DFT results

When Al3RhSc3Si2 (#189) is calculated with DFT-r2SCAN, the interband ε2 (0.5 eV) is 20, the interband ε2 (0.75 eV) is 9.9, the interband ε2 (1 eV) is 21, the interband ε2 (1.25 eV) is 23, the interband ε2 (1.5 eV) is 21 and the interband ε2 (2 eV) is 23. When BiNaGe2Cl8 (#2) is calculated with r2SCAN+rVV10, the distance to the next valence band is 0.28 eV. When beta-HfNI is calculated with r2SCAN+rVV10 shifted to the HSE06 gap, the refractive index at long wavelengths is 2.57, the electronic permittivity is 6.59, the refractive index at 589 nm is 2.70, the birefringence at long wavelengths is 0.034, the birefringence at 589 nm is 0.019 and the onset of direct absorption at 1 per μm is 3.19 eV. When h-MnDyO3 is calculated with r2SCAN+U, the effective density of valence states at 300 K is 3.4e+20 per cm³, the distance to the next valence band of its spin is 0.00 eV and the distance to the valence top of the other spin is 0.45 eV. We ran DFT-r2SCAN on TiNi4Pt (F-43m) and found that its shear modulus is 109 GPa, its Young's modulus is 282 GPa, its Poisson ratio is 0.29, its density is 11.1 g/cm³, its hydrostatic bulk modulus is 227 GPa and its universal anisotropy index is 0.03. When Cr2CaO6 (#12) is calculated with r2SCAN+U, the bulk over shear modulus is 1.30, the longitudinal sound speed is 4.97 km/s, the transverse sound speed is 3.07 km/s, the mean sound speed is 3.38 km/s, the Debye temperature is 416 K and the minimum lattice thermal conductivity is 1.1 W/(m K). When Tl5FeCl8 (F-43m) is calculated with r2SCAN+U+rVV10, the distance to the next valence band of its spin is 0.00 eV. When MgBaAsF (#129) is calculated with GW (G0W0@r2SCAN), the calculated least direct gap is 2.87 eV, the quasiparticle weight at valence top is 0.78, the quasiparticle weight at conduction bottom is 0.80, the calculated band gap with spin-orbit coupling is 2.78 eV and the calculated least direct gap with spin-orbit coupling is 2.78 eV. We ran r2SCAN+U on Co3TeO6 (#146) and found that its bulk modulus is 170 GPa. When Zn4AuSr5 (#123) is calculated with DFT-r2SCAN, the mean Bader basin volume (Sr) is 21.5 Å³, the mean Bader basin volume (Au) is 37.7 Å³ and the mean Bader basin volume (Zn) is 36.0 Å³. We ran DFT-r2SCAN on Sn2Zn2BaO7 (#139) and found that its shear modulus is 76.8 GPa, its Young's modulus is 199 GPa, its Poisson ratio is 0.30, its density is 6.87 g/cm³, its hydrostatic bulk modulus is 162 GPa and its universal anisotropy index is 0.15. We ran r2SCAN+U on La4Ti9Si4O30 (C2/m) and found that its elastic constant (C11) is 173 GPa, its elastic constant (C12) is 109 GPa, its elastic constant (C13) is 113 GPa, its elastic constant (C22) is 302 GPa, its elastic constant (C23) is 98.9 GPa and its elastic constant (C33) is 299 GPa. We ran DFT-r2SCAN on Lu5Ir2 (C2/c) and found that its interband ε2 (0.5 eV) is 86, its interband ε2 (0.75 eV) is 52, its interband ε2 (1 eV) is 32, its interband ε2 (1.25 eV) is 19, its interband ε2 (1.5 eV) is 16 and its interband ε2 (2 eV) is 15. We ran DFT-r2SCAN on CoTi4C2 (#63) and found that its elastic constant (C11) is 368 GPa, its elastic constant (C12) is 124 GPa, its elastic constant (C13) is 98.9 GPa, its elastic constant (C22) is 336 GPa, its elastic constant (C23) is 122 GPa and its elastic constant (C33) is 338 GPa. We ran DFT-r2SCAN on Ga2Ni4Y2Sr (#12) and found that its elastic constant (C44) is 54.4 GPa, its elastic constant (C55) is 31.5 GPa, its elastic constant (C66) is 26.6 GPa, its elastic constant (C15) is -11.2 GPa, its elastic constant (C25) is 9.2 GPa and its elastic constant (C35) is 12.1 GPa. We ran DFT-r2SCAN on IrCaN (#131) and found that its elastic constant (C11) is 459 GPa, its elastic constant (C12) is 58.9 GPa, its elastic constant (C13) is 60.8 GPa, its elastic constant (C33) is 91.5 GPa, its elastic constant (C44) is 35.4 GPa and its elastic constant (C66) is 28.8 GPa. When Na2TlAsBr6 (R3) is calculated with r2SCAN+rVV10, the mean Bader charge (Na) is 0.87 e, the mean Bader charge (Tl) is 0.69 e, the mean Bader charge (As) is 1.08 e and the mean Bader charge (Br) is -0.59 e. We ran DFT-r2SCAN on CuTl2AsO4 (#14) and found that its distance to the next valence band is 0.00 eV. We ran DFT-r2SCAN on HfTiRh4Zn2 (P4/mmm) and found that its colour CIELAB (L*) is 71, its colour CIELAB (a*) is 16, its colour CIELAB (b*) is -7 and its colour CIELAB (C*) is 18. When AcCu2Al (R-3m) is calculated with DFT-r2SCAN, the field gradient Vzz (Al) is 2.29 ×10²¹ V/m², the field gradient's asymmetry (Al) is 0.00, the quadrupole coupling size (Al) is 8.11 MHz and the highest NQR line (Al) is 2.43 MHz. When Y6BiAs3Se2 (C2/m) is calculated with r2SCAN+rVV10, the states at the Fermi level per eV per atom of its element (Y 4d) is 0.48, the states at the Fermi level per eV per atom of its element (Bi 6s) is 0.002, the states at the Fermi level per eV per atom of its element (Bi 6p) is 0.12, the states at the Fermi level per eV per atom of its element (As 4s) is 0.003, the states at the Fermi level per eV per atom of its element (As 4p) is 0.068 and the states at the Fermi level per eV per atom of its element (Se 4p) is 0.065. When IrRb2Cl4F2 (#12) is calculated with DFT-HSE06, the sizes of the largest moments within atomic spheres (Ir) is 0.52 μB. We ran DFT-r2SCAN on AuPt3Si6 (#166) and found that its calculated band gap is 0.00 eV. We ran DFT-r2SCAN on RhCa3Ba (#44) and found that its absorption of a small sphere in water (400 to 700 nm) is 36 μm²/μm³ and its absorption of a small sphere in water (700 to 1350 nm) is 8.7 μm²/μm³.